Simulation summary

[LDA] InGeP in P6_3mc: density of states within about 0.2 eV of the Fermi level = 0.412 states/eV per atom
[PBEsol] MnIr5 in Cmmm: density of states within about 0.2 eV of the Fermi level = 0.826 states/eV per atom, spin polarisation near the Fermi level = 25.36 %, largest spin moment on one atom = 2.315 μB
[r2SCAN] Co4Al3Si in P4/mmm, pressurized to 10 GPa: density of states within about 0.2 eV of the Fermi level = 0.289 states/eV per atom, spin polarisation near the Fermi level = 58.51 %, largest spin moment on one atom = 0.694 μB, orbital moment of the most magnetic element = 0.007 μB
[HSE06] Au3Cu2 in P-3m1, +1.2% [11-20] uniaxial strain: density of states within about 0.2 eV of the Fermi level = 0.234 states/eV per atom
[vdW-DF-cx] La2Ag3Pd in Pmm2: density of states within about 0.2 eV of the Fermi level = 0.740 states/eV per atom
[r²SCAN+rVV10] BeNi2Si in P4/mmm: density of states within about 0.2 eV of the Fermi level = 0.414 states/eV per atom, mean Fermi velocity = 6.607 10⁵ m/s
[PBEsol] Ir5Pd in Pm, pressurized to 4 GPa: density of states within about 0.2 eV of the Fermi level = 1.298 states/eV per atom
[PBEsol+SOC] NdIrSb in I4_1md: density of states within about 0.2 eV of the Fermi level = 2.118 states/eV per atom, largest spin moment on one atom = 2.961 μB, largest orbital moment on one atom, in size = 1.882 μB
[LDA] W2CoPt2Ni in P4mm: density of states within about 0.2 eV of the Fermi level = 1.096 states/eV per atom, spin polarisation near the Fermi level = -47.07 %, largest spin moment on one atom = 1.825 μB
[rev-vdW-DF2] Zr2NbSi2 in P4/mbm, under uniaxial strain of -3.6% in the [110] direction, other dimensions fixed: density of states within about 0.2 eV of the Fermi level = 0.413 states/eV per atom
[TPSS] Y3Tl in Pm-3m, -0.75% isotropic strain within the (111) plane: density of states within about 0.2 eV of the Fermi level = 1.463 states/eV per atom, mean Fermi velocity = 2.322 10⁵ m/s, energy relative to the unstrained cell = 1.056 meV/atom, mean in-plane stress, positive in tension = -0.800 GPa
[r²SCAN+D3(BJ)] SnTe2 in R-3m: density of states within about 0.2 eV of the Fermi level = 0.533 states/eV per atom, mean Fermi velocity = 5.002 10⁵ m/s, shear modulus (Hill average) = 11.91 GPa, Young's modulus (Hill average) = 31.68 GPa, elastic constant C11 = 68.72 GPa, elastic constant C12 = 29.01 GPa